First-principles data

Crystal & Symmetry & Method & Remark & Formation energy per atom [eV/atom] \\
\hline
N4 Ti2 V1 Zr1 & R3m & LDA & doubtful: it includes the strain energy of another functional's geometry & -2.2 \\
As2 Au3 Cs1 Rb2 & R$\bar{3}$m & MS0 & - & -0.6 \\